DFT results

According to transition-state theory on HSE06-D3(BJ)//r²SCAN+rVV10, the reaction O-H* + Ru(chd)(CO)3 → O-Ru(CO)3(chd·H)* (Ru(chd)(CO)3 = tricarbonyl(1,3-cyclohexadiene)ruthenium) at a full inhibitor layer of (dimethylamino)trimethylsilane (bound by SiMe3(NMe2) + H* → SiC3H9* + C2H7N; 2.8 per nm²) on amorphous SiO₂ surface bearing 4.1 OH groups per nm² (1.45 nm² supercell, gas pressure 10 Pa) (remark: not checked against measurements; from a constrained structure, not a true saddle; one patch of a glass that a learned potential made; the final products' energy is unknown; the slab has a lower form; with estimated vibrations) has a log10 of the net rate per site in s⁻¹, ignoring competing reactions (150 °C) of -53.5, a log10 of the net rate per site in s⁻¹, ignoring competing reactions (250 °C) of -43.6 and a log10 of the net rate per site in s⁻¹, ignoring competing reactions (350 °C) of -36.8.

At the r2SCAN meta-GGA level, Mn at the bcc Mo Σ19 (116)[11̄0] symmetric tilt boundary (solute coverage of one atom per 0.61 nm²) (remark: this method missed its lab check) shows a segregation energy from a substitutional site in bulk Mo (negative if bound) (most stable site) of -0.77 eV.

At the HSE06 ΔSCF on r²SCAN geometries level, a Ga atom (neighbours O at 1.85, 1.92 and 1.92 Å; H at 1.56 Å; nearest metal Zn at 2.82 Å; 1.56 Å from the defect) at an O vacancy holding one H (charge -1; as H on metal; the missing O was bonded to 1 Ga and 3 Zn; nearest metals Ga at 1.7 Å, Zn at 2.0 Å, Zn at 2.7 Å, Zn at 3.1 Å and Zn at 3.2 Å) in a-InGaZnO (In:Ga:Zn = 1:3:6) (remark: not checked against measurements; a learned potential made the glass; it may ionize in a larger cell; metals trap two of the electrons, and in HSE06 such forms are almost never as stable as charge +1; without the cell's charged background, about 0.2 eV higher per unit of positive charge) shows a core-level Ga 2p binding-energy shift (relative to its element's mean in the defect-free film) of 0.28 eV.

At the HSE06 on r²SCAN+rVV10 geometries level, a free-standing (010) slab of polar orthorhombic (Pca21) ZrO₂ with 6 cation layers (polar along c, 1 × (2 N in place of 3 O) on each face of the 27 Å² cell) (remark: this method missed its lab check; the k-mesh can miss a band edge) shows an ionisation energy (from the bulk band edge, mean of both faces) of 6.63 eV.

According to HISS, near-interface O vacancy in Al₂O₃/Ge(001) (interface 1: Al₂O₃/top Ge(001) face, depth into amorphous Al₂O₃: 1.4 Å, site coordination: 1 Al + 1 Ge) (remark: one site in one model; includes a wider rearrangement of the stack; not converged with the cell's size; a lower structure may be missing; the same calculation in HSE06 missed its lab check) has a transition level above valence band of Ge (+2/0) of 0.19 eV.

According to ωB97M-V//r²SCAN+rVV10, clean alpha-phase MoO₃(010) substrate after MoO₂Cl₂ adsorption (intact molecule, surface coverage 0.77 nm^-2) (remark: not checked against measurements) has an adsorption energy (negative if bound) of -0.50 eV.

At the RPBE on r²SCAN geometries level, vacancy-mediated migration of Ag in Ti₂CN (I4₁/amd) (alloy with ordered site occupancy, diffusing atom at a Ti lattice site, forming a pair with a missing Ti atom) (remark: the same calculation in r2SCAN missed its lab check) shows an activation energy of diffusion at a fixed vacancy concentration of 3.29 eV.

According to r2SCAN meta-GGA, a Zn atom (neighbours O at 1.89, 1.92, 2.02 and 2.16 Å; nearest metal Zn at 2.66 Å; 2.46 Å from the defect) at an O vacancy (charge +1; the missing O was bonded to 1 In and 2 Zn; nearest metals In at 1.4 Å, Zn at 2.5 Å, Zn at 2.8 Å, In at 3.0 Å and Zn at 3.2 Å) in a-InGaZnO (In:Ga:Zn = 2:1:3) (remark: a learned potential made the glass; this form is never the stable one in HSE06) has a net s spin on the atom (in its PAW sphere) of -0.002 electrons, a net p spin on the atom (in its PAW sphere) of 0.000 electrons and a net d spin on the atom (in its PAW sphere) of 0.007 electrons.

At the HSE06 on r²SCAN geometries level, a Zn atom (bonded to 5 O; 2.59 Å from the defect) at interstitial H (charge -1; as a hydroxyl; nearest metals Ga at 2.4 Å, Zn at 2.6 Å, Ga at 2.6 Å, Ga at 2.6 Å and In at 2.9 Å) in a-InGaZnO (In:Ga:Zn = 2:1:1) (remark: such values missed their lab check; a learned potential made the glass; the structure isn't a minimum in HSE06; metals trap two of the electrons, and in HSE06 such forms are almost never as stable as charge +1; includes a lasting rearrangement of the glass) shows a quadrupole coupling C_Q of ⁶⁷Zn of -26.9 MHz.

At the HSE06 on r²SCAN geometries level, an O atom (neighbours Ga at 1.87 Å (which has 3 O), Ga at 2.05 Å (5 O), Zn at 2.11 Å (4 O), Ga at 2.16 Å (5 O); 2.61 Å from the defect) at an O vacancy (charge +1; the missing O was bonded to 2 Ga and 1 Zn; nearest metals Ga at 1.5 Å, Zn at 2.3 Å, Ga at 2.4 Å, Ga at 3.0 Å and Zn at 3.5 Å) in amorphous Ga-Zn oxide (Ga:Zn = 5:1) (remark: a learned potential made the glass; this form is never the stable one in HSE06) shows a net s spin on the atom (in its PAW sphere) of 0.006 electrons and a net p spin on the atom (in its PAW sphere) of 0.060 electrons.

At the HISS level, a Re interstitial (Reᵢ) in diamond cubic silicon (Fd3̄m) (spin magnetic moments of 0 and 1 μB in charge states +1 and 0, respectively) (remark: such values missed their lab check) shows an emission width at 0 K (electron capture at charge +1) of 0.06 eV and an emission width at 0 K (hole capture at charge 0) of 0.06 eV.

According to RPBE on r²SCAN+rVV10 geometries, one Ir atom on a free-standing h-BN monolayer with a four-atom vacancy (one B atom plus its three nearest neighbors removed) (remark: the same calculation in r2SCAN+rVV10 missed its lab check) has a binding energy (at its deepest site, against the free atom, positive if bound) of 4.73 eV, an energy relative to the free atom (at the transition state for passing through) of -4.68 eV, an energy relative to an adatom on the pristine sheet (at its deepest site) of -4.50 eV and an energy relative to an adatom on the pristine sheet (at the transition state for passing through) of -4.45 eV.

According to r²SCAN+rVV10//rev-vdW-DF2, the Langmuir–Hinshelwood step Al(CH₃CH(CH₂)CH₃)3* + TiBr₄* → Al(CH₃CH(CH₂)CH₃)3Br* + TiBr₃* on the Al-terminated Al₃Ti(110) slab (remark: this method puts whole depositions too far uphill; may include the slab's own magnetism; the program warned about an electronic state) has a reaction energy (each species adsorbed separately) of 0.18 eV.

At the DFT-LDA level, the rutile modification of TiO₂ ((101) film at 0% biaxial strain, space group P42/mnm, the ideal rutile cell's axes) (remark: the same calculation in r2SCAN+rVV10 missed its lab check; r2SCAN+rVV10 missed a lab check of how strain shifts anatase's soft mode; undoped rutile TiO2 comes out much too soft) shows a soft-mode frequency along a of 130 cm-1, a soft-mode frequency along b of 129 cm-1, a soft-mode frequency along c of 123 cm-1, a soft-mode share of the ionic permittivity along a of 0.97, a soft-mode share of the ionic permittivity along b of 0.97 and a soft-mode share of the ionic permittivity along c of 1.

At the r²SCAN+rVV10 level, initially bare α-Al2O3(0001), after adsorbing 15.3 HCl per nm² (1.37 nm² cell) (remark: a rebuilt layer, which a real surface needn't reach; from a provisional projection) shows a mean ICOHP of the intact back bonds to Al before the modification (surface O bonded to 1 H of the added atoms) of -5.10 eV and a mean ICOHP of the intact back bonds to Al after the modification (surface O bonded to 1 H of the added atoms) of -4.67 eV.

At the TASK on r²SCAN geometries level, bulk GaAs (F-43m) in which C substitutes for 6.25% of the Ga (N_C = 1.4×10²¹ cm⁻³) (periodic charge-neutral doping, pristine r2SCAN lattice constants, SOC not included) (remark: not checked against measurements; its carriers are neither clearly free nor bound) shows an energy of the conduction valley at L relative to the band edge (undoped host) of 0.340 eV.

At the ωB97M-V//ωB97X-D3(BJ) level, gaseous BH(NH3) (name: amminehydridoboron) (remark: a ground state's spin is unsure) shows an electronic energy of the triplet relative to the singlet of 0.39 eV.

According to r²SCAN ΔSCF, an O atom (neighbours Ga at 1.89 Å (which has 4 O), Zn at 1.98 Å (4 O), In at 2.03 Å (4 O)) in amorphous In-Ga-Zn oxide (In:Ga:Zn = 1:1:2) (defect-free, quenched sample 4) (remark: not checked against measurements; a learned potential made the glass) has a core-level O 1s binding-energy shift (relative to its element's mean in the defect-free film) of 0.26 eV.

According to r²SCAN+rVV10, the reaction InCH3(g) + H* → InH(CH3)* (insertion in a surface bond) at a surface P atom on H-capped GaP(001)-2×2 (1.18 nm² periodic cell with one H atom on every dimer) (remark: not checked against measurements) has an activation barrier (from the adsorbed state) of 0.53 eV, a transition-state energy (relative to the separated reactants) of -0.17 eV, a reverse barrier of 1.15 eV and an overall barrier (largest rise from any state to a later one) of 0.53 eV.

At the r²SCAN-D4/SMD//B3LYP-D4 level, the aqueous cleavage of the Si-O bond of SiH2(OH)-OSiH3 (a cluster model of hydrogen silsesquioxane) by H3PO4 (3 further explicit waters, etchant at 1 mol/L, associative path) (remark: this method missed its lab check) shows a Gibbs energy barrier at 25 °C (largest rise from the reactants or any minimum reached first) of 59.6 kJ/mol and a log10 of the Eyring rate per bond in s⁻¹ (25 °C, 1 mol/L of etchant) of 2.4.

At the LC-ωPBE-D3(BJ)/SMD//B3LYP-D4 level, the aqueous cleavage of the Si-O bond of SiF2-O in the ring SiF2O(SiH2O)3 (a cluster model of SiO2) by HF2⁻ (explicit solvation by 3 further H2O, 1 mol dm⁻³ etchant, by an associative mechanism) (remark: this method missed its lab check) shows a Gibbs energy barrier at 25 °C (largest rise from the reactants or any minimum reached first) of 31.5 kJ/mol and a log10 of the Eyring rate per bond in s⁻¹ (25 °C, 1 mol/L of etchant) of 7.3.

At the RPBE//r²SCAN+rVV10 level, the reaction HF(g) → HF(surface, split or whole) on AlN(10-10), with one NH2 on each top Al and one H on each top N, after adsorbing 4.3 HF per nm² (in-plane supercell area: 0.93 nm2) (remark: not checked against measurements) shows a mean reaction energy (from zero up to this coverage) of -1.35 eV and a mean reaction energy (from 2.2 per nm² up to this coverage) of -1.16 eV.

According to r²SCAN+rVV10, P42/nmc-phase Hf₀.₅Zr₀.₅O₂ with 3.12% La and 3.12% Al cation substitution, compensated by vacancies on 1.56% of the O sites (fully relaxed, single Hf₁₅Zr₁₅LaAlO₆₃ SQS) (remark: the tetragonal cell is distorted, and is tetragonal only on average) has an effective coordination number of Al of 4.3, a mean bond length of Al of 1.850 Å, an effective coordination number of O of 3.3 and a mean bond length of O of 2.133 Å.

At the RPBE//rev-vdW-DF2 level, scission of surface-bound CH₃C(N)NC into surface-bound CH₃CN and CN on Ir(111) shows an activation barrier from the adsorbed reactant of 0.82 eV.